| formula | symmetry | method | remark | energy relative to the lonsdaleite structure [meV/atom] |
|---|---|---|---|---|
| germanium-II | - | PET-MAD-S 1.6 (machine-learned potential) | - | 351.5 |
| diamond cubic Si | Fd-3m | RPBE | doubtful: it includes the strain energy of another functional's geometry | -12.29 |